Simulation summary

Task: estimate the mBEEF result for MgHg2ZnTe4 (space group #160) (ordered, space group R3m, 10% unlike pairs) (remark: doubtful: it includes the strain energy of another functional's geometry).
Answer: enthalpy of formation -0.50 eV/atom

Task: estimate the PBEsol result for Al5N2P2Bi (space group #119).
Answer: enthalpy of formation -0.49 eV/atom

Task: estimate the PET-OMat-S (machine-learned potential) result for U2Pt2Sn (space group #127).
Answer: enthalpy of formation -0.60 eV/atom

Q: What does HSE06 give for InBiSSe2 (space group #156) (remark: doubtful: it includes the strain energy of another functional's geometry)?
A: The enthalpy of formation is -0.48 eV/atom.

Task: estimate the MS1 result for HfGeSeTe3 (space group #36) (remark: doubtful: it includes the strain energy of another functional's geometry).
Answer: enthalpy of formation -0.56 eV/atom

Q: What does PBEsol give for Ag3BiSe4 (space group #121)?
A: The enthalpy of formation is -0.03 eV/atom.

Q: What does PBEsol give for MnBO3 (space group #167)?
A: The enthalpy of formation is -2.05 eV/atom.

Q: What does r²SCAN give for LiTiIrSn (space group #216)?
A: The enthalpy of formation is -0.75 eV/atom.

Q: What does HSE06 give for PbMn2F6 (space group P-31m) (spins ferromagnetic) (remark: doubtful: it includes the strain energy of another functional's geometry)?
A: The enthalpy of formation is -2.75 eV/atom.

Q: What does PBEsol give for CaPbSn2Te4 (space group #74) (ordered, space group Imma, 62% unlike pairs)?
A: The enthalpy of formation is -0.62 eV/atom.

Task: estimate the r²SCAN result for Ba3PtO4 (space group #167).
Answer: enthalpy of formation -2.12 eV/atom

Q: What does r²SCAN give for Ge4SSe2Te (space group #123)?
A: The enthalpy of formation is -0.07 eV/atom.

Task: estimate the LDA result for Hf4CdC2As (space group #187).
Answer: enthalpy of formation -0.83 eV/atom

Q: What does HSE06 give for CaPd2GeSi (space group #129)?
A: The enthalpy of formation is -0.80 eV/atom.

Q: What does r²SCAN give for ZrTiVSe6 (space group Cm) (remark: doubtful: it includes the strain energy of another functional's geometry)?
A: The enthalpy of formation is -1.20 eV/atom.

Q: What does PET-OMAD-S (machine-learned potential) give for Ta6PdAu (space group P4/mmm)?
A: The enthalpy of formation is -0.11 eV/atom.